r2SCAN+rVV10 predicts that Hg6SiSe8 [P-42m] has a G of 13 GPa and a Young's modulus of 36 GPa.
r2SCAN gives InGa6Al5O18 [P3] an Eb (hydrogenic donor) of 36.5 meV, a donor Bohr radius of 15.6 angstrom and an ε_static (point-charge screening) of 12.5.
r2SCAN gives AcN2 [P3121] (NM calculation) a V/N of 16.1 Å³ per atom.
r2SCAN predicts that CsAuTe [Pmma] has a net magnetic moment μ of 0.00 μB per atom.